PBEsol gives RbAu2PS4 in I222, no. 23 an atomic volume of 25.2 Å³/atom. AM05 predicts that Ti2RuAl3 in P3m1 has a ΔH_f of -0.18 eV per atom.